Calculated properties

Task: estimate the r²SCAN+rVV10 result for cubic (zinc blende) Al0.67Sc0.33N with 2.08% cation substitution by Si and 2.08% anion substitution by C (relaxed lattice parameters and positions (zero stress), one Al31Sc16SiCN47 SQS, no configurational averaging).
Answer: effective coordination number of N 3.8, mean bond length of N 1.947 Å, effective coordination number of C 3.8 and mean bond length of C 1.935 Å

Task: estimate the HSE06 hybrid DFT result for Ti-substituted Pca2₁ Hf0.75Zr0.25O2, 6.25% of cation sites (σ = 0, Hf23Zr7Ti2O64 SQS (one configuration), monodomain, direction 1 = longest axis, direction 3 = +P defined from the fluorite structure) (remark: not checked against measurements).
Answer: piezoelectric constant e33 -1.75 C/m², piezoelectric constant e31 -3.03 C/m², piezoelectric constant e32 -2.00 C/m², piezoelectric constant e15 -0.56 C/m² and piezoelectric constant e24 0.48 C/m²

Q: What does PBE0-D3(BJ) on r²SCAN+rVV10 geometries give for the reaction Ta-N + NH3 → Ta-NH2 + H-N of one molecule with one Ta-N bond in amorphous Ta3N5 (at one 2.2 Å bond picked for a low transition state and for a low product, with the attacked Ta bonded to 6 N, and the leaving N to 3 Ta at angles of 94° and 172° to the bond) (remark: not checked against measurements; a learned potential made the glass; other bonds change too; the search is unsure in glasses with a metal)?
A: The energy of the molecule beside the bond before it reacts (relative to the free gas and the empty glass) is 0.23 eV.

Task: estimate the r²SCAN+rVV10//rev-vdW-DF2 result for the surface reaction cyclo[CH2CH2CHCHCH](ads) → CpH(ads) + H(ads) on Mo5Si3(110) with Si termination (remark: the same calculation in rev-vdW-DF2 missed its lab check).
Answer: activation barrier from the adsorbed reactant 0.50 eV

Task: estimate the rev-vdW-DF2 result for the reaction PtCl2(CO)2* → PtCl2(CO)* + CO* on Si-terminated PtSi(011) (axes b < a < c) precovered with 15.8 Si per nm² (1.58 nm² surface supercell) (remark: this method missed its lab check on clean surfaces' barriers; the search may have missed a lower arrangement of the layer; only an estimate, as no saddle converged).
Answer: energy of the transition state relative to the gas-phase reactant -1.01 eV

Q: What does r²SCAN with HSE06 band edges give for a nickel substitutional (Ni_Si) in diamond cubic Si (under the most favourable growth conditions for the dopant, Δμ_Ni = -1.05 eV and Δμ_Si = 0 eV relative to the elemental phases) (remark: not checked against measurements)?
A: The formation energy with Fermi level at valence band top (charge +2) is 2.89 eV and the formation energy with Fermi level at valence band top (charge +1) is 2.52 eV.

Task: estimate the RPBE result for the undoped Σ9 (114)[1-10] symmetric-tilt GB of fcc Cu (54-site bicrystal supercell, smallest width 2.5 Å, 12 Å between boundaries, stretched along the boundary normal at 0 K with lateral dimensions fixed, 450 eV energy cutoff) (remark: not checked against measurements; a lower structure of the boundary may exist; the cell's two boundaries interact; a rearranged structure's, as it gave way in part first, so it may depend much on the loading steps; usually a few % past an instability).
Answer: ideal tensile strength (the highest normal stress) 13.8 GPa

Task: estimate the RPBE//r²SCAN+rVV10 result for the reaction Mg* + 2 F* + iPrOH(g) → Mg vacancy + MgF(OiPr)(g) + HF(g) at a top Mg atom (originally bonded to 5 F) on MgF2(110) (1.58 nm² cell) (remark: r2SCAN+rVV10 missed its lab check on which materials etch).
Answer: overall reaction energy per atom removed 5.08 eV

Q: What does PBEsol on HSE06 geometries give for Ca on Hf's site next to W on Hf's site in monoclinic HfO2 (space group P21/c) (charge -2, spin 1, about C1 symmetry, nucleus: W with 7 O at 1.97 to 2.21 Å, part of the defect and with the most spin) (remark: transition-metal guests' couplings missed their lab check; much of the isotropic part may be the PAW potential's error; the PAW potential made test molecules' isotropic parts too large; the orbital term is left out, and may be large; the isotropic part lacks core polarization)?
A: The isotropic ¹⁸³W hyperfine coupling a is -109 MHz.

Q: What does HSE06 hybrid DFT give for a chlorine–tantalum defect pair (Cl_O–Ta_Zr) in baddeleyite (ZrO2) (charge -1, spin 1/2, on the O site with 3 Zr at a mean 2.09 Å, about C1 symmetry, nucleus: Cl with 1 Ta at 2.39 Å, 2 Zr at 2.45 to 2.60 Å and 3 O at 2.62 to 2.73 Å, part of the defect, 2.39 Å from the atom with the most spin) (remark: this charge is never the stable one; the isotropic part lacks core polarization; in a test radical the isotropic part was over 25% off the all-electron value)?
A: The principal ³⁵Cl hyperfine value (smallest in size) is 0.40 MHz, the principal ³⁵Cl hyperfine value (middle in size) is 0.81 MHz and the principal ³⁵Cl hyperfine value (largest in size) is -2.13 MHz.

Q: What does r²SCAN ΔSCF on r²SCAN+rVV10 geometries give for an In atom (bonded to 3 C, and to N of the surface) of intact adsorbed InMe3 on bare GaN(10-10) (coverage 1.01 per nm²) (remark: its lab check passed, but had no case like this; its calibration, in a metal, may not carry over; at best metastable, as a reacted form is lower)?
A: The core-level In 3d5/2 binding energy (from the vacuum level of the adsorbate-free surface, calibrated to one measured line) is 448.66 eV.

Task: estimate the rev-vdW-DF2 result for the band of the rock of CH3 bonded to three Mo (the higher in wavenumber of 2 such; one mode per cell) at the reacting site after the step Pt(MeCp)Me3 → Pt(MeCp)Me2* + Me* on Mo(110) with no preadsorbed species (1.1 nm² supercell) (remark: not checked against measurements; other bonds also changed, which the equation doesn't show; the product may have lower forms).
Answer: infrared intensity (per cell, field normal to the surface) 0.5 km/mol

Q: What does HSE06 hybrid DFT give for a sulfur–vacancy defect pair (S_O–V_Si) in α-quartz SiO2 (space group P3_221) (lowest-energy structure taken separately for each charge) (remark: depends on the cell's size; not checked against measurements)?
A: The change in formation energy at a hydrostatic volume change of -1.5% (charge -2, Fermi level at the valence band top) is -10 meV, the change in formation energy at a hydrostatic volume change of +1.5% (charge -2, Fermi level at the valence band top) is 16 meV, the change in formation energy at -2% biaxial strain in the (001) plane (charge -2, Fermi level at the valence band top) is 62 meV, the change in formation energy at +2% biaxial strain in the (001) plane (charge -2, Fermi level at the valence band top) is -6 meV, the change in formation energy at -1% strain under uniaxial stress along [100] in the most favourable orientation (charge -2, Fermi level at the valence band top) is -8 meV and the change in formation energy at +1% strain under uniaxial stress along [100] in the most favourable orientation (charge -2, Fermi level at the valence band top) is -81 meV.

Task: estimate the PBE0-D3(BJ)/SMD//B3LYP-D4 result for Si–N scission by 2 HF(aq) in the Si(CH3)(OH)2-NHSiH3 cluster representing SiCN (3 extra explicit H2O, [preassociated etchant] = 1 M, associative mechanism) (remark: this method missed its lab check; ωB97M-V's Si-N barriers are far below those from measured etch rates).
Answer: Gibbs energy barrier at 25 °C (largest rise from the reactants or any minimum reached first) 43.0 kJ/mol and log10 of the Eyring rate per bond in s⁻¹ (25 °C, 1 mol/L of preassociated etchant) 5.3

Task: estimate the RPBE//rev-vdW-DF2 result for the reaction Si3H8* → SiH3SiHSiH3* + H* on Si-terminated C54-TiSi2(111) precovered with 4.4 CH3CH(CH3)O per nm² (1.36 nm² cell) (remark: the surface itself rearranges; the layer rearranges into a lower form than its reference; an adsorbed state may be short-lived; it may split as it lands; the layer has a lower arrangement that the search missed; counts from the reactant's rearranged layer; the top may be too high, as its layer is in a higher form than the reactant's; the search may have missed a lower arrangement of the layer; the reactant is unbound in this method, so this means little).
Answer: activation barrier from the adsorbed reactant 3.21 eV

Task: estimate the r2SCAN meta-GGA result for PdSi (space group Pnma) (MnP structure with b < a < c, sheared on the (101) plane in the [010] direction, remaining stresses relaxed to zero).
Answer: strain normal to the plane (at 15.8% shear strain) 3.3 % and strain normal to the plane (at 17.5% shear strain) 4.3 %

Task: estimate the rev-vdW-DF2 on r²SCAN+rVV10 geometries result for the reaction Ta-O + CH3OH → Ta-OCH3 + H-O of one molecule with one Ta-O bond in a-Ta2O5 (attack at the Ta of one TaO6 unit, 2.03 Å bond taken as typical, leaving O shared by 3 Ta at 130° and 135° to this bond) (remark: not checked against measurements; a learned potential made the glass; other bonds change too; the search is unsure in glasses with a metal).
Answer: energy of the molecule beside the bond before it reacts (relative to the free gas and the empty glass) 0.67 eV

Q: What does ωB97M-V//ωB97X-D3(BJ) give for the gas-phase reaction between SiH(CH3)3 and atomic F yielding SiH(CH2)(CH3)2 and HF by abstraction?
A: The reaction enthalpy at 298 K is -136.5 kJ/mol, the Gibbs energy of reaction at 100 °C and 1 bar is -148.8 kJ/mol, the Gibbs energy of reaction at 200 °C and 1 bar is -152.0 kJ/mol, the Gibbs energy of reaction at 300 °C and 1 bar is -155.3 kJ/mol and the Gibbs energy of reaction at 400 °C and 1 bar is -158.5 kJ/mol.

Task: estimate the HISS result for a fluorine–hydrogen defect pair (F_i–H_i) in bixbyite In2O3 (space group Ia-3) (M_tot = 1 μ_B at q = +1, M_tot = 0 μ_B at q = 0) (remark: the host also self-traps holes; from an extrapolated curve; such barriers missed their lab check, and real ones can be far lower).
Answer: classical capture barrier from the configuration-coordinate curves (hole capture at charge 0) 0.03 eV and Marcus capture barrier (hole capture at charge 0) 0.05 eV

Q: What does r2SCAN meta-GGA give for t-phase HfO2 (P42/nmc) with 6.25% Gd (cation-site basis) and 1.56% compensating O vacancies (O-site basis) (lattice-matched to the polar phase's (111) plane under -3% biaxial strain, own minimum-energy orientation, cation disorder from a single Hf30Gd2O63 SQS) (remark: the same calculation in r2SCAN+rVV10 missed its lab check; the tetragonal cell is distorted, and is tetragonal only on average)?
A: The energy relative to the polar Pca21 film is -29.2 meV per formula unit.

Q: What does DD-PBE0 on HSE06 geometries give for substitutional molybdenum on the titanium site (Mo_Ti) in rutile TiO2 (space group P4_2/mnm) (charge +1, spin 1/2, about Cs symmetry, nucleus: Ti with 6 O at 1.94 to 2.01 Å, 3.6 Å from the atom with the most spin, mean of 2 alike) (remark: its structure isn't quite that of the measured centre)?
A: The net spin on the atom (in its Voronoi cell) is 0.015 electrons.

Task: estimate the HSE06 hybrid DFT result for a fluorine–titanium defect pair (F_O–Ti_Hf) in ordered Hf0.5Zr0.5O2 (space group Pc) (polar orthorhombic phase, Hf and Zr in alternate (001) planes, charge -1, spin 1, on the O site with 2 Hf and 1 Zr at a mean 2.11 Å, about C1 symmetry, nucleus: Hf with 7 O at 2.06 to 2.29 Å, 3.5 Å from the atom with the most spin) (remark: hardly checked against measurements for such a metal; the isotropic part lacks core polarization).
Answer: isotropic ¹⁷⁷Hf hyperfine coupling a 2.91 MHz and axial ¹⁷⁷Hf hyperfine coupling b (A∥ = a + 2b) 0.13 MHz

Task: estimate the r²SCAN on r²SCAN+rVV10 geometries result for a surface N atom (bonded to H and 2 Si, and to B of the adsorbate; 0.8 Å below the adsorbate-free surface's top heavy atom) beside intact adsorbed BCl3 on amorphous Si3N4 (F: 4.3 nm⁻², NH: 4.3 nm⁻²) (surface concentration Γ = 0.86 nm⁻²) (remark: one small patch, and a learned potential made the glass; the surface is metastable, as it has a lower form).
Answer: Bader charge of N (ground state) -2.01 e and Bader charge of N (with the core hole, counting its charge) -1.64 e

Q: What does r²SCAN+rVV10 give for W(NtBu)2(NMe2)2 adsorbed on bare MgO(100) (coverage 0.57 per nm², intact) (remark: not checked against measurements)?
A: The adsorption energy (negative if bound) is -1.78 eV.